CuNi4O5 in C2/m, element: Ni by PBEsol+U+V (U and V by linear response) -> largest magnetic moment on any atom calculated with PBEsol+U+V 1.66 Bohr magnetons
KLaTc2O6 in Pmma, element: Tc by PBEsol+U+V (U and V by linear response) -> largest magnetic moment on any atom calculated with PBEsol+U+V 1.51 Bohr magnetons
CoVSiO5 in Cc, element: V by PBEsol+U+V (U and V by linear response) -> largest magnetic moment on any atom calculated with PBEsol+U+V 2.59 Bohr magnetons
MnWI5 in Ama2, element: W by PBEsol+U+V (U and V by linear response) -> largest magnetic moment on any atom calculated with PBEsol+U+V 4.52 Bohr magnetons
He2FeSiF6 in I4/mmm by PBEsol+U+V (U and V by linear response) -> largest magnetic moment on any atom calculated with PBEsol+U+V 3.46 Bohr magnetons
BaFe(SO4)2 in C2/m by PBEsol+U+V (U and V by linear response) -> largest magnetic moment on any atom calculated with PBEsol+U+V 3.44 Bohr magnetons
FeSbO4 in I41md, element: Fe by PBEsol+U+V (U and V by linear response) -> largest magnetic moment on any atom calculated with PBEsol+U+V 3.93 Bohr magnetons
Fe2VO4 in Imma, element: V by PBEsol+U+V (U and V by linear response) -> largest magnetic moment on any atom calculated with PBEsol+U+V 3.69 Bohr magnetons